According to optB88-vdW//rev-vdW-DF2, CH₃CH₂CH₂ on Al/Ni-terminated NiAl(110) (remark: the same calculation in rev-vdW-DF2 missed its lab check) has a formation energy relative to CH₄(g) and H₂(g) of 2.03 eV.
According to RPBE//rev-vdW-DF2, CHC adsorbed on Ru(0001) precovered with 3.9 CO per nm² (1.02 nm² cell) (remark: the same calculation in rev-vdW-DF2 missed its lab check on clean surfaces) has a formation energy relative to CH₄(g) and H₂(g) of 2.87 eV and an adsorption energy relative to that on the clean surface (positive = destabilized) of 0.30 eV.
According to optB88-vdW//rev-vdW-DF2, adsorbed SiBrCl₂ on Si-terminated Mo₅Si₃(110) (remark: the same calculation in rev-vdW-DF2 missed its lab check) has a formation energy relative to HCl(g), SiH₄(g), HBr(g) and H₂(g) of -3.66 eV.
At the rev-vdW-DF2 level, c-C(CF₃)CHC(CF₃)OSiO/Rh(111) (remark: this method missed its lab check) shows a ΔEf (references: HF(g), CH₄(g), H₂O(g), SiH₄(g), H₂(g)) of 6.47 eV.
At the HISS level, Cl at an interstitial site in amorphous In-Ga-Zn oxide (In:Ga:Zn = 2:2:1 at. ratio) (site that at charge -1 holds Cl as chloride bridging three In cations at 2.61, 2.62 and 2.90 Å, Fermi energy at the conduction band bottom, half of one Cl₂ molecule as reference) (remark: a learned potential made the glass; not checked against measurements; one site in one model) shows a defect formation energy, q = -1 of -0.99 eV.
At the r2SCAN+rVV10//rev-vdW-DF2 level, Mo/N-terminated β-Mo₂N(001) with adsorbed (CH₃)₃CNH (remark: the same calculation in rev-vdW-DF2 missed its lab check) shows a formation energy referenced to gas-phase CH₄, NH₃ and H₂ of 1.40 eV.
According to r2SCAN+rVV10//rev-vdW-DF2, RuHCl(CO)3 adsorbed on Al-terminated RuAl(100) (remark: the same calculation in rev-vdW-DF2 missed its lab check; some starts fell apart, so it may be short-lived) has a formation energy relative to Ru(s), CH₄(g), H₂O(g), HCl(g) and H₂(g) of 3.34 eV.
According to r2SCAN+rVV10//rev-vdW-DF2, Mo(OH)Cl₄ on the (110) surface of molybdenum (remark: the same calculation in rev-vdW-DF2 missed its lab check; some starts fell apart, so it may be short-lived) has a formation energy w.r.t. Mo(s) + HCl(g) + H₂O(g) + H₂(g) of -7.19 eV.